Relaxed structures from a DFT study of an ordered monolayer of the thiol C6HF5S (R-SH → RS* + H*, R = pentafluorophenyl, H* on a surface anion) on bare rutile SnO2(110)

They can include metastable forms, forms that only their symmetry keeps from distorting, and reference structures, such as a clean host or a free molecule. Many lattices were held, and may come from another functional. Learned potentials proposed many of the starting structures, and made any amorphous part.

A slab (12 C, 10 F, 2 H, 48 O, 2 S and 24 Sn atoms), relaxed in rev-vdW-DF2 with the first 36 atoms held:
98
Lattice="-9.0874 1.8329 0 1.2239 -7.3316 0 0 0 36" pbc="T T F"
O -0.701 -4.583 1
O -7.167 -0.917 1
O -4.546 0.916 1
Sn -2.011 -5.499 2.164
Sn 0.61 -3.666 2.164
Sn -5.856 0 2.164
O -5.841 -5.604 2.286
O -3.22 -3.771 2.286
O -7.269 -3.562 2.285
O -0.599 -1.938 2.286
O -4.648 -1.729 2.285
O -2.027 0.104 2.285
Sn -5.245 -3.666 2.57
Sn -2.623 -1.833 2.57
Sn -0.002 0 2.57
O -0.701 -4.583 3.616
O -7.167 -0.917 3.616
O -4.546 0.916 3.616
O -5.245 -3.666 4.556
O -2.624 -1.833 4.556
O -0.003 0 4.556
Sn -0.701 -4.582 5.634
Sn -7.167 -0.917 5.634
Sn -4.546 0.916 5.634
O -1.258 -6.576 5.745
O -2.765 -4.422 5.744
O -7.725 -2.91 5.745
O -0.144 -2.589 5.744
O -5.103 -1.077 5.745
O -6.61 1.077 5.744
Sn -6.555 -4.582 5.898
Sn -3.934 -2.749 5.898
Sn -1.313 -0.916 5.898
O -5.245 -3.666 7.166
O -2.623 -1.833 7.166
O -0.002 0 7.166
O -3.33 -6.41 7.747
O -0.675 -4.551 7.788
O -7.194 -0.936 7.787
Sn -1.993 -5.48 9.041
Sn -5.882 -0.013 9.059
Sn 1.219 -7.327 9.245
O -5.808 -5.647 9.178
O -3.188 -3.809 9.217
Sn 0.61 -3.662 9.194
O -7.3 -3.507 9.185
O -0.571 -1.985 9.198
O -4.681 -1.683 9.204
O -2.065 0.155 9.156
Sn -5.251 -3.665 9.253
Sn -2.621 -1.824 9.252
O -3.307 -6.416 10.339
O -0.726 -4.618 10.512
O -7.153 -0.889 10.511
O 1.184 -7.289 11.271
O -5.274 -3.678 11.321
O -2.591 -1.803 11.322
Sn -4.555 0.919 12.321
O -5.057 -1.041 12.502
Sn -0.71 -4.605 12.632
O -2.818 -4.463 12.588
O -7.728 -2.878 12.617
Sn -3.933 -2.747 12.576
O -0.138 -2.602 12.598
O -6.546 1.116 12.557
O -1.351 -6.592 12.729
Sn -6.602 -4.592 12.684
Sn -7.17 -0.879 12.656
Sn -1.273 -0.888 12.689
O -9.049 1.783 13.932
O -5.211 -3.647 13.987
O -2.669 -1.84 13.985
H -5.606 -2.986 14.63
H -2.214 -2.502 14.592
S -0.856 -4.126 15.128
S -6.195 -0.851 15.055
F -1.681 0.291 15.932
C -1.919 -5.167 16.07
F -6.243 -5.679 16.159
F -3.464 -3.371 16.382
C -7.308 -0.708 16.401
C -1.55 -6.464 16.463
C -3.05 -4.619 16.7
F -7.168 -3.05 16.818
C -7.833 0.528 16.802
C -7.651 -1.837 17.159
C -3.476 0.162 17.436
C -3.746 -5.294 17.698
F -3.073 -1.068 17.81
C -8.703 0.634 17.885
C -4.577 0.749 18.059
C 0.561 -3.586 18.236
F -4.789 -4.713 18.323
F -0.093 -0.005 18.28
C 0.027 -2.348 18.592
F 0.196 -4.692 18.919
F -5.252 0.078 19.01
F -0.818 -2.26 19.634

A slab (12 C, 10 F, 2 H, 48 O, 2 S and 24 Sn atoms), relaxed in rev-vdW-DF2 with the first 36 atoms held:
98
Lattice="7.8635 5.4987 0 -3.8451 5.4987 0 0 0 36" pbc="T T F"
O 0.697 4.582 1
O 3.318 6.415 1
O 5.939 8.248 1
Sn -0.614 3.666 2.164
Sn 2.007 5.498 2.164
Sn 4.628 7.331 2.164
O 0.594 1.937 2.285
O 3.216 3.77 2.285
O -1.823 5.394 2.286
O 5.837 5.603 2.285
O 0.799 7.226 2.286
O 3.42 9.059 2.286
Sn 2.619 1.833 2.57
Sn 5.24 3.666 2.57
Sn 7.861 5.499 2.57
O 0.697 4.582 3.616
O 3.318 6.415 3.616
O 5.939 8.248 3.616
O 2.619 1.833 4.556
O 5.24 3.666 4.556
O 7.861 5.499 4.556
Sn 0.696 4.582 5.634
Sn 3.317 6.415 5.634
Sn 5.939 8.248 5.634
O 0.139 2.589 5.745
O 2.76 4.421 5.745
O -1.367 4.743 5.744
O 5.381 6.254 5.745
O 1.254 6.576 5.744
O 3.875 8.409 5.744
Sn 1.308 0.917 5.898
Sn 3.929 2.749 5.898
Sn 6.551 4.582 5.898
O 2.619 1.833 7.166
O 5.24 3.666 7.166
O 7.861 5.499 7.166
O -1.936 2.771 7.746
O 0.714 4.624 7.785
O 3.268 6.411 7.785
Sn 4.601 7.325 9.043
O 0.559 1.997 9.13
Sn -0.597 3.691 9.058
O 5.788 5.655 9.125
O 3.182 3.822 9.21
O -1.795 5.355 9.204
Sn 1.999 5.506 9.184
Sn 7.847 5.514 9.235
O 3.445 9.017 9.199
Sn 2.603 1.843 9.258
Sn 5.237 3.682 9.264
O 0.821 7.196 9.27
O 5.957 8.209 10.339
O 0.695 4.549 10.504
O 3.353 6.414 10.502
O 2.522 1.883 11.323
O 5.231 3.767 11.339
O 7.778 5.581 11.257
Sn -1.931 2.765 12.326
O -1.404 4.72 12.445
O 1.228 6.594 12.522
O 3.919 8.449 12.512
Sn 3.899 2.773 12.58
Sn 0.671 4.599 12.643
Sn 3.313 6.463 12.616
Sn 1.231 0.891 12.669
O 0.071 2.604 12.651
O 2.735 4.454 12.693
Sn 6.582 4.643 12.713
O 5.381 6.336 12.711
O -1.234 7.317 13.943
O 5.191 3.669 13.969
O -3.789 5.434 13.963
H -0.861 6.632 14.583
H 1.782 8.498 14.588
S -0.249 4.612 15.095
S 2.854 6.758 15.12
F 5.721 5.877 15.53
F 2.492 3.5 15.95
C 4.112 7.521 16.085
C 5.393 6.975 16.234
C 0.701 4.944 16.538
C 1.929 4.345 16.836
C 3.783 8.596 16.929
F 2.538 9.118 16.894
C 6.327 7.494 17.125
F -0.297 1.476 17.205
F -0.993 6.461 17.262
C 0.203 5.864 17.474
C 4.681 9.098 17.867
C -1.904 3.048 17.961
C 2.653 4.671 17.977
F 3.875 4.137 18.182
C 0.894 6.182 18.639
F 4.321 10.093 18.699
F -1.035 3.517 18.877
C 2.134 5.593 18.886
F 0.369 7.041 19.534
F 2.825 5.913 19.995

A slab (12 C, 10 F, 2 H, 48 O, 2 S and 24 Sn atoms), relaxed in rev-vdW-DF2 with the first 36 atoms held:
98
Lattice="-9.0874 1.8329 0 1.2239 -7.3316 0 0 0 36" pbc="T T F"
O -0.701 -4.583 1
O -7.167 -0.917 1
O -4.546 0.916 1
Sn -2.011 -5.499 2.164
Sn 0.61 -3.666 2.164
Sn -5.856 0 2.164
O -5.841 -5.604 2.286
O -3.22 -3.771 2.286
O -7.269 -3.562 2.285
O -0.599 -1.938 2.286
O -4.648 -1.729 2.285
O -2.027 0.104 2.285
Sn -5.245 -3.666 2.57
Sn -2.623 -1.833 2.57
Sn -0.002 0 2.57
O -0.701 -4.583 3.616
O -7.167 -0.917 3.616
O -4.546 0.916 3.616
O -5.245 -3.666 4.556
O -2.624 -1.833 4.556
O -0.003 0 4.556
Sn -0.701 -4.582 5.634
Sn -7.167 -0.917 5.634
Sn -4.546 0.916 5.634
O -1.258 -6.576 5.745
O -2.765 -4.422 5.744
O -7.725 -2.91 5.745
O -0.144 -2.589 5.744
O -5.103 -1.077 5.745
O -6.61 1.077 5.744
Sn -6.555 -4.582 5.898
Sn -3.934 -2.749 5.898
Sn -1.313 -0.916 5.898
O -5.245 -3.666 7.166
O -2.623 -1.833 7.166
O -0.002 0 7.166
O -7.16 -0.934 7.749
O -3.273 -6.415 7.788
O -0.715 -4.619 7.785
Sn -5.829 0.005 9.047
O -5.801 -5.662 9.13
Sn 0.594 -3.688 9.058
Sn -2.003 -5.504 9.184
O -3.175 -3.823 9.161
Sn -5.233 -3.68 9.237
O -7.297 -3.522 9.196
O -0.563 -1.987 9.186
O -4.673 -1.687 9.199
Sn -2.619 -1.847 9.259
O -2.047 0.14 9.266
Sn -9.073 1.826 9.253
O -7.178 -0.885 10.347
O -0.69 -4.551 10.501
O -4.584 0.916 10.509
O -5.18 -3.775 11.261
O -2.617 -1.901 11.327
O -8.998 1.796 11.325
Sn -7.151 -0.951 12.335
O -7.678 -2.901 12.45
O -1.228 -6.585 12.545
O -5.139 -1.12 12.534
Sn -0.668 -4.587 12.635
O -0.08 -2.575 12.608
Sn -1.292 -0.926 12.581
Sn -4.549 0.886 12.624
Sn -6.485 -4.589 12.687
O -2.709 -4.453 12.673
Sn -3.961 -2.818 12.675
O -6.637 0.967 12.752
O -5.252 -3.665 13.943
O -2.584 -1.85 13.953
O -0.008 -0.02 13.996
H 0.815 -6.686 14.63
H -3.017 -1.197 14.582
S 0.305 -4.564 15.059
S -4.131 0.654 15.111
C -5.446 -0.043 16.05
F -4.343 -2.159 16.137
F -1.003 -2.055 16.143
F -5.396 -5.305 16.159
C -0.761 -4.406 16.444
C -5.348 -1.354 16.546
C -6.487 0.751 16.563
C -1.308 -3.176 16.834
F -0.459 -6.706 16.995
C -1.017 -5.508 17.274
C -6.219 -1.851 17.509
C -7.364 0.276 17.534
F -6.081 -3.105 17.982
C -2.128 -3.056 17.952
C -7.225 -1.027 18.013
F -8.327 1.073 18.036
F -2.625 -1.86 18.321
C -1.85 -5.415 18.383
C -2.419 -4.186 18.715
F -8.054 -1.487 18.97
F -2.122 -6.503 19.133
F -3.223 -4.084 19.788

A slab (6 C, 5 F, 1 H, 32 O, 1 S and 16 Sn atoms), relaxed in rev-vdW-DF2 with the first 24 atoms held:
61
Lattice="-6.4663 3.6658 0 -5.2423 -3.6658 0 0 0 36" pbc="T T F"
O -7.167 -0.917 1
O -4.546 0.916 1
Sn -5.856 0 2.164
Sn -3.235 1.833 2.164
O -4.648 -1.729 2.285
O -9.686 -0.105 2.286
O -2.027 0.104 2.285
O -7.065 1.728 2.286
Sn -2.623 -1.833 2.57
Sn -0.002 0 2.57
O -7.167 -0.917 3.616
O -4.546 0.916 3.616
O -2.624 -1.833 4.556
O -0.003 0 4.556
Sn -7.167 -0.917 5.634
Sn -4.546 0.916 5.634
O -5.103 -1.077 5.745
O -9.231 -0.756 5.744
O -2.482 0.756 5.745
O -6.61 1.077 5.744
Sn -3.934 -2.749 5.898
Sn -1.313 -0.916 5.898
O -2.623 -1.833 7.166
O -0.002 0 7.166
O -7.182 -0.898 7.762
O -4.545 0.921 7.766
Sn -5.846 0.017 9.071
Sn -3.252 1.829 9.083
Sn -2.628 -1.825 9.244
O -4.69 -1.678 9.172
O -9.663 -0.153 9.206
O -2.059 0.163 9.173
O -7.029 1.693 9.204
Sn -5.251 -3.656 9.282
O -7.158 -0.911 10.372
O -4.543 0.897 10.495
O -2.669 -1.777 11.272
O -5.26 -3.641 11.367
Sn -7.196 -0.87 12.362
O -9.205 -0.73 12.56
O -2.438 0.838 12.588
Sn -4.533 0.908 12.632
O -6.63 1.064 12.589
Sn -3.927 -2.706 12.684
O -5.207 -1.071 12.743
Sn -1.369 -0.921 12.696
O -2.679 -1.784 13.939
O -6.469 3.646 14.043
H -6.023 2.985 14.645
S -4.369 1.457 15.091
F -7.08 0.362 15.823
C -4.729 0.005 16.007
F -2.407 -0.474 16.315
C -6.046 -0.353 16.331
C -3.697 -0.789 16.534
C -6.336 -1.423 17.17
C -3.97 -1.904 17.322
C -5.291 -2.217 17.647
F -7.602 -1.677 17.554
F -9.434 1.002 17.806
F -5.554 -3.267 18.445

A slab (6 C, 5 F, 1 H, 32 O, 1 S and 16 Sn atoms), relaxed in rev-vdW-DF2 with the first 24 atoms held:
61
Lattice="5.2423 3.6658 0 -3.8451 5.4987 0 0 0 36" pbc="T T F"
O 0.697 4.582 1
O 3.318 6.415 1
Sn -0.614 3.666 2.164
Sn 2.007 5.498 2.164
O 0.594 1.937 2.285
O 3.216 3.77 2.285
O -1.823 5.394 2.286
O 0.799 7.226 2.286
Sn 2.619 1.833 2.57
Sn 5.24 3.666 2.57
O 0.697 4.582 3.616
O 3.318 6.415 3.616
O 2.619 1.833 4.556
O 5.24 3.666 4.556
Sn 0.696 4.582 5.634
Sn 3.317 6.415 5.634
O 0.139 2.589 5.745
O 2.76 4.421 5.745
O -1.367 4.743 5.744
O 1.254 6.576 5.744
Sn 1.308 0.917 5.898
Sn 3.93 2.749 5.898
O 2.619 1.833 7.166
O 5.24 3.666 7.166
O 0.686 4.604 7.763
O 3.303 6.429 7.769
O 0.564 1.999 9.149
Sn -0.605 3.683 9.076
Sn 1.985 5.498 9.091
Sn 5.23 3.683 9.235
O 3.166 3.82 9.171
O -1.791 5.357 9.215
O 0.819 7.187 9.221
Sn 2.608 1.843 9.285
O -1.9 2.73 10.387
O 0.698 4.563 10.485
O -0.05 0.09 11.26
O 2.56 1.883 11.375
Sn -1.937 2.775 12.39
O 1.273 6.601 12.441
Sn 0.685 4.619 12.624
O -1.393 4.736 12.594
Sn 1.237 0.914 12.704
O 0.084 2.629 12.686
Sn 3.953 2.795 12.65
O 2.749 4.486 12.685
O 1.402 9.099 13.944
O 2.59 1.906 14.014
H -0.791 6.83 14.686
F 3.069 6.375 14.768
S 0.317 4.981 15.177
C 3.051 5.344 15.694
F 0.179 1.843 15.805
C 1.829 4.769 16.051
C 4.272 4.978 16.245
C 1.876 3.92 17.173
C 4.286 4.052 17.285
F 0.736 3.454 17.722
C 3.078 3.552 17.773
F -3.636 5.512 17.839
F 3.08 2.713 18.827

A slab (6 C, 5 F, 1 H, 32 O, 1 S and 16 Sn atoms), relaxed in rev-vdW-DF2 with the first 24 atoms held:
61
Lattice="5.2423 3.6658 0 -3.8451 5.4987 0 0 0 36" pbc="T T F"
O 0.697 4.582 1
O 3.318 6.415 1
Sn -0.614 3.666 2.164
Sn 2.007 5.498 2.164
O 0.594 1.937 2.285
O 3.216 3.77 2.285
O -1.823 5.394 2.286
O 0.799 7.226 2.286
Sn 2.619 1.833 2.57
Sn 5.24 3.666 2.57
O 0.697 4.582 3.616
O 3.318 6.415 3.616
O 2.619 1.833 4.556
O 5.24 3.666 4.556
Sn 0.696 4.582 5.634
Sn 3.317 6.415 5.634
O 0.139 2.589 5.745
O 2.76 4.421 5.745
O -1.367 4.743 5.744
O 1.254 6.576 5.744
Sn 1.308 0.917 5.898
Sn 3.93 2.749 5.898
O 2.619 1.833 7.166
O 5.24 3.666 7.166
O -1.928 2.762 7.764
O 0.684 4.592 7.761
Sn -0.601 3.68 9.083
Sn 1.989 5.494 9.066
O 0.568 1.996 9.174
Sn 5.233 3.675 9.238
O 3.17 3.817 9.169
O -1.787 5.354 9.214
O 0.824 7.18 9.202
Sn 2.617 1.839 9.293
O 3.326 6.387 10.373
O 0.709 4.582 10.484
O 5.199 3.713 11.265
O 2.606 1.875 11.384
Sn 3.32 6.407 12.366
O -1.41 4.703 12.537
O 0.095 2.6 12.584
Sn 0.681 4.599 12.612
O 1.307 6.589 12.574
Sn 1.257 0.9 12.69
Sn 3.982 2.795 12.703
O 2.754 4.475 12.734
O 0.004 0.018 13.975
O -1.202 7.32 14.008
H -0.767 6.676 14.638
S 0.111 4.649 15.084
F 2.007 6.894 15.828
C 1.593 4.552 16.02
C 2.353 5.687 16.339
F 1.302 2.202 16.359
C 2.012 3.33 16.573
C 3.461 5.623 17.179
C 3.155 3.236 17.361
F -1.129 3.079 17.543
C 3.879 4.387 17.672
F -0.296 7.54 17.849
F -0.287 0.644 18.472

A slab (12 C, 10 F, 2 H, 80 O, 2 S and 40 Sn atoms), relaxed in rev-vdW-DF2 with the first 60 atoms held:
146
Lattice="-14.3298 -1.8329 0 1.2239 -7.3316 0 0 0 36" pbc="T T F"
O -3.322 -6.416 1
O -12.409 -4.583 1
O -0.701 -4.583 1
O -9.788 -2.75 1
O -7.167 -0.917 1
Sn -4.632 -7.332 2.164
Sn -2.011 -5.499 2.164
Sn -11.099 -3.666 2.164
Sn 0.61 -3.666 2.164
Sn -8.477 -1.833 2.164
O -8.462 -7.437 2.286
O -12.511 -7.227 2.285
O -0.803 -7.227 2.285
O -5.841 -5.604 2.286
O -9.89 -5.394 2.285
O -3.22 -3.771 2.286
O -7.269 -3.561 2.285
O -12.307 -1.938 2.286
O -0.599 -1.938 2.286
O -4.648 -1.729 2.285
Sn -10.487 -7.332 2.57
Sn -7.866 -5.499 2.57
Sn -5.245 -3.666 2.57
Sn -2.623 -1.833 2.57
Sn -0.002 0 2.57
O -3.322 -6.416 3.616
O -12.409 -4.583 3.616
O -0.701 -4.583 3.616
O -9.788 -2.75 3.616
O -7.167 -0.917 3.616
O -10.487 -7.331 4.556
O -7.866 -5.498 4.556
O -5.245 -3.666 4.556
O -2.624 -1.833 4.556
O -0.003 0 4.556
Sn -3.322 -6.415 5.634
Sn -12.41 -4.582 5.634
Sn -0.701 -4.582 5.634
Sn -9.788 -2.749 5.634
Sn -7.167 -0.916 5.634
O -8.007 -8.088 5.744
O -12.967 -6.576 5.745
O -1.258 -6.576 5.745
O -5.386 -6.255 5.744
O -10.346 -4.743 5.745
O -2.765 -4.422 5.744
O -7.725 -2.91 5.745
O -11.852 -2.589 5.744
O -0.144 -2.589 5.744
O -5.103 -1.077 5.745
Sn -11.798 -8.248 5.898
Sn -9.176 -6.415 5.898
Sn -6.555 -4.582 5.898
Sn -3.934 -2.749 5.898
Sn -1.313 -0.916 5.898
O -10.487 -7.332 7.166
O -7.866 -5.499 7.166
O -5.245 -3.666 7.166
O -2.623 -1.833 7.166
O -0.002 0 7.166
O -5.906 -8.24 7.748
O -9.814 -2.777 7.747
O -3.316 -6.428 7.775
O -12.402 -4.584 7.777
O -0.688 -4.599 7.768
Sn -8.473 -1.837 8.978
Sn -4.609 -7.326 9.114
O -5.799 -5.665 9.14
Sn -13.704 -5.495 9.082
Sn -2.023 -5.509 9.081
Sn -11.116 -3.684 9.111
O -8.428 -7.49 9.163
O -12.53 -7.179 9.216
O -0.839 -7.186 9.21
O -9.925 -5.352 9.222
O -3.182 -3.817 9.19
O -7.304 -3.516 9.157
O -12.265 -1.985 9.185
O -0.568 -1.994 9.169
O -4.674 -1.686 9.223
Sn 0.001 -0.007 9.244
Sn -10.477 -7.337 9.28
Sn -7.853 -5.504 9.259
Sn -5.246 -3.681 9.265
Sn -2.619 -1.839 9.284
O -0.698 -4.579 10.389
O -9.763 -2.719 10.367
O -7.208 -0.93 10.379
O -3.32 -6.393 10.503
O -12.439 -4.564 10.509
O -7.797 -5.53 11.298
O -5.267 -3.746 11.301
O -14.31 -1.884 11.277
O -10.441 -7.365 11.37
O -2.584 -1.867 11.37
Sn -0.68 -4.605 12.386
Sn -9.763 -2.767 12.365
Sn -7.147 -0.973 12.389
O -10.31 -4.718 12.495
O -5.117 -1.107 12.468
O -12.99 -6.582 12.578
Sn -3.334 -6.42 12.639
Sn -12.401 -4.569 12.65
O -2.684 -4.424 12.629
O -11.764 -2.57 12.62
Sn -11.822 -8.283 12.675
O -7.97 -8.156 12.727
O -1.234 -6.546 12.653
Sn -9.107 -6.395 12.676
O -5.408 -6.369 12.678
O -7.748 -2.904 12.664
Sn -3.976 -2.814 12.666
Sn -1.274 -0.911 12.702
Sn -6.545 -4.626 12.803
O -0.164 -2.667 12.76
O -14.298 -1.864 13.949
O -10.472 -7.345 14.002
O -7.908 -5.502 13.995
O -5.198 -3.712 13.971
O -2.667 -1.823 14.023
H -3.164 -1.229 14.648
H -10.855 -6.834 14.755
F -6.711 -1.184 14.864
S -11.82 -4.687 15.108
S -3.078 -6.581 15.155
F -0.327 -3.891 15.602
C -5.712 -7.404 15.656
C -4.708 -6.445 15.808
F -7.924 -8.218 15.943
C -13.138 -3.912 15.96
C -0.074 -2.657 16.114
C -6.988 -7.277 16.181
F -11.768 -1.995 16.338
C -12.952 -2.626 16.491
C -5.067 -5.308 16.553
F -4.171 -4.337 16.772
C -1.108 -1.988 16.761
C -7.311 -6.131 16.903
F -2.317 -2.558 16.912
C -6.345 -5.146 17.086
C -13.974 -1.936 17.128
C -0.893 -0.703 17.264
F -8.553 -5.97 17.389
F -12.551 -8.013 17.583
F -6.654 -4.027 17.771
F -0.671 -7.382 17.88

A slab (12 C, 10 F, 2 H, 80 O, 2 S and 40 Sn atoms), relaxed in rev-vdW-DF2 with the first 60 atoms held:
146
Lattice="13.1059 9.1646 0 -3.8451 5.4987 0 0 0 36" pbc="T T F"
O 0.697 4.582 1
O 3.318 6.415 1
O 5.939 8.248 1
O 8.56 10.081 1
O 11.181 11.913 1
Sn -0.614 3.666 2.164
Sn 2.007 5.498 2.164
Sn 4.628 7.331 2.164
Sn 7.249 9.164 2.164
Sn 9.871 10.997 2.164
O 0.594 1.937 2.285
O 3.216 3.77 2.285
O -1.823 5.394 2.286
O 5.837 5.603 2.285
O 0.799 7.226 2.286
O 8.458 7.436 2.285
O 3.42 9.059 2.286
O 11.079 9.269 2.285
O 6.041 10.892 2.286
O 8.662 12.725 2.286
Sn 2.619 1.833 2.57
Sn 5.24 3.666 2.57
Sn 7.861 5.498 2.57
Sn 10.483 7.331 2.57
Sn 13.104 9.164 2.57
O 0.697 4.582 3.616
O 3.318 6.415 3.616
O 5.939 8.248 3.616
O 8.56 10.08 3.616
O 11.181 11.913 3.616
O 2.619 1.833 4.556
O 5.24 3.666 4.556
O 7.861 5.499 4.556
O 10.482 7.332 4.556
O 13.103 9.165 4.556
Sn 0.696 4.582 5.634
Sn 3.317 6.415 5.634
Sn 5.939 8.248 5.634
Sn 8.56 10.081 5.634
Sn 11.181 11.914 5.634
O 0.139 2.589 5.745
O 2.76 4.421 5.745
O -1.368 4.743 5.744
O 5.381 6.254 5.745
O 1.254 6.576 5.744
O 8.002 8.087 5.745
O 3.875 8.409 5.744
O 10.624 9.92 5.745
O 6.496 10.242 5.744
O 9.117 12.075 5.744
Sn 1.308 0.917 5.898
Sn 3.93 2.749 5.898
Sn 6.551 4.582 5.898
Sn 9.172 6.415 5.898
Sn 11.793 8.248 5.898
O 2.619 1.833 7.166
O 5.24 3.666 7.166
O 7.861 5.498 7.166
O 10.483 7.331 7.166
O 13.104 9.164 7.166
O 5.967 8.262 7.746
O 0.705 4.583 7.775
O 3.293 6.387 7.756
O 8.556 10.083 7.774
O 11.181 11.913 7.767
Sn 4.628 7.33 8.979
Sn -0.605 3.67 9.076
Sn 1.99 5.478 9.113
Sn 7.272 9.181 9.097
Sn 9.859 10.992 9.099
O 0.577 1.993 9.198
O 3.186 3.812 9.226
O -1.787 5.346 9.199
O 5.802 5.654 9.191
O 0.831 7.173 9.198
O 8.413 7.475 9.215
O 3.463 9.014 9.162
Sn 1.403 9.158 9.238
O 11.036 9.319 9.151
O 6.065 10.841 9.214
O 8.697 12.674 9.164
Sn 7.859 5.497 9.274
Sn -1.224 7.321 9.287
Sn 10.487 7.336 9.263
Sn 13.095 9.166 9.259
O -1.898 2.73 10.397
O 3.335 6.465 10.389
O 5.899 8.237 10.361
O 0.686 4.588 10.495
O 8.553 10.07 10.506
O 10.497 7.355 11.295
O 1.459 9.132 11.276
O 13.06 9.177 11.29
O -1.205 7.293 11.383
O 3.991 10.971 11.379
Sn 5.939 8.237 12.349
Sn 3.336 6.412 12.398
Sn 11.188 11.9 12.408
O 2.791 4.46 12.477
O 9.174 12.074 12.515
Sn 0.705 4.585 12.614
O -1.363 4.699 12.613
O 7.931 8.069 12.607
O 6.43 10.173 12.633
O 0.109 2.59 12.664
Sn 3.973 2.78 12.666
O 5.372 6.292 12.668
Sn -2.593 6.357 12.688
Sn 9.212 6.451 12.657
O 1.32 6.58 12.678
Sn 2.674 10.047 12.715
O 10.632 9.96 12.673
Sn 8.556 10.093 12.658
O 3.923 8.362 12.776
Sn 7.961 13.735 12.779
O 2.634 1.844 14.015
O 5.212 3.697 13.964
O -3.814 5.468 13.989
O 7.806 5.575 14.024
O 6.625 12.783 13.952
H 2.222 2.477 14.659
F 3.358 6.054 14.89
H 4.238 10.686 14.878
S 0.799 4.308 15.146
S 8.219 10.234 15.151
F 10.942 11.587 15.161
C 2.354 6.582 15.68
C 1.154 5.884 15.834
C 9.709 9.645 15.848
C 10.899 10.386 15.823
F 3.749 8.493 15.971
C 2.586 7.84 16.214
F 0.081 1.527 16.41
C 12.07 9.942 16.423
F 8.663 7.611 16.53
C 9.756 8.405 16.507
C 0.175 6.527 16.614
F -1.012 5.933 16.828
C 1.585 8.458 16.956
C 10.915 7.932 17.106
C 12.078 8.702 17.063
C 0.377 7.793 17.16
F 5.616 4.2 17.439
F 9.358 13.752 17.644
F 7.087 12.227 17.713
F 3.241 2.897 17.862

A slab (12 C, 10 F, 2 H, 80 O, 2 S and 40 Sn atoms), relaxed in rev-vdW-DF2 with the first 60 atoms held:
146
Lattice="4.0184 10.9975 0 -9.0874 1.8329 0 0 0 36" pbc="T T F"
O -4.546 0.916 1
O -1.925 2.749 1
O 0.697 4.582 1
O -5.77 8.248 1
O -3.148 10.081 1
Sn -3.235 1.833 2.164
Sn -0.614 3.666 2.164
Sn 2.007 5.498 2.164
Sn -4.459 9.164 2.164
Sn -1.838 10.997 2.164
O -7.065 1.728 2.286
O 0.594 1.937 2.285
O -4.444 3.561 2.286
O -1.823 5.394 2.286
O -5.872 5.603 2.285
O 0.799 7.226 2.286
O -3.251 7.436 2.285
O -0.63 9.269 2.285
O -5.668 10.892 2.286
O 1.992 11.102 2.285
Sn -0.002 0 2.57
Sn -6.468 3.666 2.57
Sn -3.847 5.499 2.57
Sn -1.226 7.331 2.57
Sn 1.395 9.164 2.57
O -4.546 0.916 3.616
O -1.924 2.749 3.616
O 0.697 4.582 3.616
O -5.77 8.248 3.616
O -3.148 10.08 3.616
O -0.003 0 4.556
O -6.469 3.666 4.556
O -3.848 5.499 4.556
O -1.226 7.332 4.556
O 1.395 9.165 4.556
Sn -4.546 0.916 5.634
Sn -1.925 2.749 5.634
Sn 0.696 4.582 5.634
Sn -5.77 8.248 5.634
Sn -3.149 10.081 5.634
O -2.482 0.756 5.745
O 0.139 2.589 5.745
O -3.989 2.91 5.744
O -1.367 4.743 5.744
O -6.327 6.254 5.745
O 1.254 6.576 5.744
O -3.706 8.087 5.745
O -1.085 9.92 5.745
O -5.213 10.242 5.744
O -2.591 12.075 5.744
Sn -7.779 2.749 5.898
Sn -5.158 4.582 5.898
Sn -2.537 6.415 5.898
Sn 0.084 8.248 5.898
Sn 2.706 10.081 5.898
O -0.002 0 7.166
O -6.468 3.666 7.166
O -3.847 5.499 7.166
O -1.226 7.331 7.166
O 1.395 9.164 7.166
O -5.804 8.233 7.749
O -3.112 10.097 7.745
O -1.922 2.74 7.772
O 0.7 4.578 7.775
O -0.513 11.897 7.781
Sn -4.455 9.162 8.971
Sn -3.244 1.82 9.103
Sn -0.601 3.672 9.083
Sn 1.985 5.476 9.117
Sn -1.809 11.011 9.11
O -7.03 1.675 9.191
O 0.559 1.974 9.22
O -4.41 3.503 9.156
O -1.784 5.35 9.183
Sn -3.847 5.49 9.25
O -5.907 5.652 9.165
O 0.827 7.17 9.194
O -3.282 7.488 9.184
Sn 1.401 9.159 9.242
O -0.664 9.308 9.209
O -5.623 10.845 9.165
O 1.971 11.148 9.211
Sn -6.463 3.665 9.267
Sn -1.227 7.325 9.276
Sn -5.064 12.824 9.28
O -1.921 2.762 10.398
O -5.744 8.288 10.368
O -3.186 10.077 10.364
O 0.683 4.57 10.51
O -0.522 11.906 10.524
O -6.442 3.658 11.303
O -3.857 5.47 11.28
O 1.421 9.142 11.273
O -1.228 7.306 11.361
O -5.034 12.777 11.384
Sn -1.933 2.77 12.399
Sn -5.733 8.227 12.37
Sn -3.161 10.094 12.358
O -6.307 6.29 12.48
O -2.418 0.805 12.563
O -1.356 4.706 12.631
O 1.335 6.586 12.616
O -3.696 8.137 12.632
O -1.162 9.869 12.595
Sn -7.73 2.775 12.69
O -3.938 2.885 12.672
Sn 0.729 4.582 12.672
Sn -2.588 6.367 12.667
Sn 0.118 8.254 12.671
Sn 2.665 10.055 12.693
O -5.183 10.189 12.735
Sn -0.502 11.88 12.694
O -2.611 12.013 12.657
O 0.071 2.584 12.758
Sn -5.155 4.579 12.763
O 1.354 9.198 13.943
O -6.507 3.697 13.964
O -3.855 5.535 13.957
O -1.239 7.302 14.009
O -5.025 12.746 14.024
H -0.881 6.636 14.649
F -5.58 7.723 14.77
H -0.194 0.272 14.903
F -2.325 2.714 15.246
S -0.393 11.51 15.17
S 0.646 4.791 15.257
C -6.371 8.503 15.589
F -4.511 9.975 15.748
C -4.575 2.122 15.843
C 1.392 6.293 15.817
C -3.513 3.035 15.86
C -5.789 9.669 16.061
F -6.862 1.746 16.41
C -5.773 2.545 16.437
C -3.612 4.292 16.442
F -2.563 5.129 16.468
C 0.668 7.19 16.627
C 2.533 8.709 16.828
F -0.623 6.932 16.927
C -5.906 3.802 17.016
C -4.824 4.68 17.014
C 1.212 8.375 17.118
F 3.055 9.876 17.252
F -7.085 4.191 17.544
F -4.95 5.91 17.549
F 0.459 9.211 17.853
